compound, symmetry, case, functional, remark, formation enthalpy [eV/atom]
GeZnO2, P4/nmm, -, DFT-LDA, doubtful: it includes the strain energy of another functional's geometry, -1.26
In4PAs2Sb, Cm, -, PBE+D3(BJ), -, -0.13
Sb2Se2Te, -, nanosheet, GGA-PBE, doubtful: it includes the strain energy of another functional's geometry, -0.21
Ga4Al2P3As3, P3m1, -, GGA-PBEsol, doubtful: it includes the strain energy of another functional's geometry, -0.38